compound & symmetry & theory & result & experimental value \\
\hline
Ba3ZrRuO7 & I4mm & HSE06 hybrid DFT & computed direct band gap 1.45 eV & - \\
CsSCN & Pnma & HSE06 hybrid DFT & computed direct band gap 5.45 eV; computed band gap including spin-orbit coupling 5.45 eV & - \\
SnTlCsSe$_{2}$ & C2/m & HSE06 hybrid DFT & computed direct band gap 1.50 eV; computed band gap including spin-orbit coupling 1.12 eV; computed direct band gap with SOC 1.44 eV & - \\
MoGaLi$_{2}$F$_{8}$ & Cmmm & HSE06 hybrid DFT & computed direct band gap 4.47 eV & - \\
RuMnCa$_{2}$O$_{6}$ & C2/m & HSE06 hybrid DFT & computed direct band gap 1.39 eV & - \\
ZrCdBi$_{2}$O$_{6}$ & R3 & HSE06 hybrid DFT & computed direct band gap 4.33 eV; computed band gap including spin-orbit coupling 3.66 eV; computed direct band gap with SOC 3.79 eV & - \\
AgCaF$_{6}$ & P$\bar{1}$ & HSE06 hybrid DFT & computed direct band gap 2.29 eV & - \\
Nb$_{2}$LaFr$_{3}$O$_{8}$ & P$\bar{3}$m1 & HSE06 hybrid DFT & computed direct band gap 5.73 eV; computed band gap including spin-orbit coupling 5.64 eV; computed direct band gap with SOC 5.68 eV & - \\
Os$_{2}$La$_{3}$O$_{10}$ & C2/m & HSE06 hybrid DFT & computed direct band gap 1.33 eV & - \\
Cs$_{2}$Hg$_{2}$I$_{4}$Br$_{2}$·H$_{2}$O & Pc & HSE06 hybrid DFT & computed direct band gap 2.85 eV; computed band gap including spin-orbit coupling 2.62 eV; computed direct band gap with SOC 2.62 eV & - \\
C$_{16}$H$_{12}$Cl$_{3}$NO$_{3}$ & P$\bar{1}$ & HSE06 hybrid DFT & computed direct band gap 3.81 eV; computed band gap including spin-orbit coupling 3.79 eV & - \\
AcHfIrO6 & P312 & HSE06 hybrid DFT & computed direct band gap 1.67 eV & - \\
MgGa2O4 & Cm & HSE06 hybrid DFT & computed direct band gap 4.55 eV; computed band gap including spin-orbit coupling 4.55 eV & - \\
CoLaN$_{3}$ & C2/m & HSE06 hybrid DFT & computed direct band gap 1.81 eV; computed band gap including spin-orbit coupling 1.36 eV & - \\
Cu$_{3}$KCs$_{2}$P$_{2}$ & R$\bar{3}$m & HSE06 hybrid DFT & computed direct band gap 2.11 eV; computed band gap including spin-orbit coupling 2.11 eV & - \\
ReCrO$_{4}$ & C2/m & HSE06 hybrid DFT & computed direct band gap 1.37 eV & - \\
Na$_6$CoBr$_8$ & R-3m & HSE06 hybrid DFT & computed direct band gap 4.00 eV & - \\
Li$_{2}$NaCl$_{3}$ & I4/mmm & HSE06 hybrid DFT & computed direct band gap 7.15 eV; computed band gap including spin-orbit coupling 7.11 eV & - \\
C$_{12}$H$_{14}$N$_{4}$O$_{4}$Zn & C2/c & HSE06 hybrid DFT & computed direct band gap 4.71 eV; computed band gap including spin-orbit coupling 4.68 eV & - \\
henmilite Ca$_{2}$Cu[B(OH)$_{4}$]$_{2}$(OH)$_{4}$ & P-1 & HSE06 hybrid DFT & computed direct band gap 5.26 eV & - \\
spinel Al$_{2}$CdS$_{4}$ & - & HSE06 hybrid DFT & computed direct band gap 3.54 eV; computed band gap including spin-orbit coupling 3.49 eV & Al2CdS4 (tetragonal, I-4): band gap = 4.2 eV (approximate) \\
POCl$_{2}$F & P2$_{1}$/c & HSE06 hybrid DFT & computed direct band gap 6.98 eV; computed band gap including spin-orbit coupling 6.89 eV & - \\
GaScO$_{3}$ & P6$_{3}$cm & HSE06 hybrid DFT & computed direct band gap 5.10 eV; computed band gap including spin-orbit coupling 4.99 eV & - \\
In$_{2}$Ba$_{3}$P$_{4}$ & Pnnm & HSE06 hybrid DFT & computed direct band gap 1.16 eV; computed band gap including spin-orbit coupling 1.15 eV & - \\